{"compound": "orthorhombic Ti2HfSiO8", "space_group": "Cmm2", "system": "vanadium on the Ti site (site 2 of 2), 1 in 4", "method": "DFT (PBEsol)", "calculated HOMO-LUMO gap [eV]": 0.000}
{"compound": "Ba3Hf2ZrO9", "space_group": "P-3m1", "system": "Bi substituting for Hf, 1 in 6", "method": "PBE0", "calculated HOMO-LUMO gap [eV]": 2.038, "net μ_spin per cell [μB]": 1, "largest single-site spin moment (m_max) [μB]": 0.194}
{"compound": "orthorhombic LiCNS", "space_group": "Pnma", "system": "neutral C-on-S antisite defect (C(S)), 32-atom cell", "method": "HSE06 hybrid DFT", "calculated HOMO-LUMO gap [eV]": 2.424, "net μ_spin per cell [μB]": 2, "largest single-site spin moment (m_max) [μB]": 0.670}
{"compound": "chalcopyrite CuGaS2", "space_group": "I-42d", "system": "Zn substituting for Ga, 1 in 8", "method": "r2SCAN meta-GGA", "calculated HOMO-LUMO gap [eV]": 0.000}
{"compound": "ferroelectric orthorhombic hafnia", "system": "W on the Hf site (W(Hf)), 1 in 8", "method": "GW (G0W0 from r²SCAN)", "calculated HOMO-LUMO gap [eV]": 2.814}
{"compound": "cubic PbHgNaSb", "space_group": "F-43m", "system": "Se on the Sb site (Se(Sb)), 1 in 8", "method": "r2SCAN meta-GGA", "calculated HOMO-LUMO gap [eV]": 0.000}
{"compound": "CsRbPdS2", "space_group": "Imm2", "system": "neutral Pd vacancy, 35-atom cell", "method": "HSE06 hybrid DFT", "calculated HOMO-LUMO gap [eV]": 1.332, "net μ_spin per cell [μB]": 2, "largest single-site spin moment (m_max) [μB]": 0.331}
{"compound": "BaCuN", "space_group": "P42/mmc", "system": "Cs substituting for Ba, 1 in 8", "method": "HSE06 hybrid DFT", "calculated HOMO-LUMO gap [eV]": 0.000}
{"compound": "cubic copper(I) tetracyanoborate", "space_group": "P-43m", "system": "Ru on the Cu site (Ru(Cu)), 1 in 4", "method": "BLYP", "calculated HOMO-LUMO gap [eV]": 1.369}
{"compound": "monoclinic ordered InP0.4As0.2Sb0.4", "space_group": "Cm", "system": "neutral interstitial H (H(i)), 30-atom cell", "method": "DFT (PBEsol)", "calculated HOMO-LUMO gap [eV]": 0.000}
{"compound": "rhombohedral AlB6N4P3", "space_group": "R3m", "system": "Ge on the B site (Ge(B)) (site 2 of 6), 5.56% Ge", "method": "HSE06 hybrid DFT", "calculated HOMO-LUMO gap [eV]": 0.000}
{"compound": "rhombohedral NiRuTa2Si2", "space_group": "R3m", "system": "neutral Si vacancy (V(Si)) (4-fold site), 24-atom cell", "method": "optB88-vdW", "calculated HOMO-LUMO gap [eV]": 0.000}
{"compound": "rhombohedral ordered Cd0.5Zn1.5SnO4", "space_group": "R-3m", "method": "vdW-DF-cx", "calculated HOMO-LUMO gap [eV]": 0.396}
{"compound": "Hf3Se2", "system": "neutral Hf vacancy (8-fold site) in a sheet, 20-atom cell", "method": "HSEsol", "calculated HOMO-LUMO gap [eV]": 0.000}
{"compound": "monoclinic Bi2SSe2", "space_group": "C2/m", "system": "Ge on the Bi site (Ge(Bi)), 1 in 14", "method": "GW (G0W0 from r²SCAN)", "calculated HOMO-LUMO gap [eV]": 0.258}
{"compound": "orthorhombic ordered Si0.5Ge0.375Sn0.125", "space_group": "Amm2", "method": "DFT (PBEsol)", "calculated HOMO-LUMO gap [eV]": 0.000}
{"compound": "WMoS2Te2", "space_group": "P-3m1", "system": "neutral S-on-W antisite, 48-atom cell", "method": "r²SCAN+rVV10", "calculated HOMO-LUMO gap [eV]": 0.000}
{"compound": "IrAs3", "space_group": "Im-3", "system": "Ru substituting for Ir, 1 in 8", "method": "HLE17", "calculated HOMO-LUMO gap [eV]": 0.000}
{"compound": "triclinic ordered In1.5Ga4.5Al6GeAs11", "space_group": "P1", "system": "close pair", "method": "DFT (PBEsol)", "calculated HOMO-LUMO gap [eV]": 0.362}
{"compound": "triclinic FeGe3", "space_group": "P-1", "system": "neutral Ge vacancy (V(Ge)) (site 3 of 3), 32-atom cell", "method": "DFT-LDA", "calculated HOMO-LUMO gap [eV]": 0.000}
{"compound": "chalcopyrite magnesium silicon phosphide", "space_group": "I-42d", "system": "Mo on the Mg site (Mo(Mg)), 10% Mo", "method": "HSE06 hybrid DFT", "calculated HOMO-LUMO gap [eV]": 1.055}
{"compound": "trigonal ordered Hf0.75Ti0.25S0.5Se1.5", "space_group": "P3m1", "method": "DFT-LDA", "calculated HOMO-LUMO gap [eV]": 0.037}
{"compound": "monoclinic ordered In0.125Al0.875P0.5As0.5", "space_group": "Pm", "system": "neutral P vacancy (V(P)) (site 4 of 4), 32-atom cell", "method": "DFT (PBEsol)", "calculated HOMO-LUMO gap [eV]": 0.000}
{"compound": "tetragonal TiSn2O4", "space_group": "P4_2/mbc", "system": "C on the O site (C(O)) (next to 1 Sn and 2 Ti), 1 in 16", "method": "ωB97X", "calculated HOMO-LUMO gap [eV]": 4.758}
{"compound": "keatite (silica)", "space_group": "P4_32_12", "system": "Zn on the Si site (Zn(Si)) (site 1 of 2), 1 in 12", "method": "DD-PBE0", "calculated HOMO-LUMO gap [eV]": 4.659, "net μ_spin per cell [μB]": 2, "largest single-site spin moment (m_max) [μB]": 0.447}
{"compound": "hexagonal AlB2P3", "space_group": "P6_3mc", "system": "Si on the B site (Si(B)) (site 2 of 2), 1 in 16", "method": "BEEF-vdW", "calculated HOMO-LUMO gap [eV]": 0.000}
{"compound": "cubic CoLiCs2C6N6", "space_group": "Fm-3m", "system": "neutral N-on-C antisite defect (N(C)), 32-atom cell", "method": "DFT-LDA", "calculated HOMO-LUMO gap [eV]": 0.526}
{"compound": "monoclinic ordered InP0.125As0.75Sb0.125", "space_group": "Cm", "system": "neutral Sb-on-As antisite defect (Sb(As)) (site 5 of 6), 32-atom cell", "method": "DFT (PBEsol)", "remark": "doubtful: it relaxed to a cell whose proportions differ from the given one's by over 8%", "calculated HOMO-LUMO gap [eV]": 0.000}
{"compound": "monoclinic ordered In0.5Al0.5Se", "space_group": "Cc", "system": "As on the Se site (As(Se)) (site 2 of 2), 1 in 16", "method": "HSE06 hybrid DFT", "remark": "doubtful: a missing or small moment may come from starting with too little spin, or none", "calculated HOMO-LUMO gap [eV]": 0.000}
{"compound": "monoclinic Ga8N3P3Sb2", "space_group": "Pm", "system": "neutral interstitial Li (Li(i)), 32-atom cell", "method": "HSE06 hybrid DFT", "calculated HOMO-LUMO gap [eV]": 0.000}
{"compound": "InGa3Al3N7", "space_group": "R3m", "system": "neutral Ga vacancy (site 2 of 3), 42-atom cell", "method": "HSE06 hybrid DFT", "calculated HOMO-LUMO gap [eV]": 0.646, "net μ_spin per cell [μB]": 3, "largest single-site spin moment (m_max) [μB]": 0.623}
{"compound": "triclinic Ga2In5CdAs6Sb2", "space_group": "P1", "system": "close pair", "method": "HSE06 hybrid DFT", "calculated HOMO-LUMO gap [eV]": 0.000}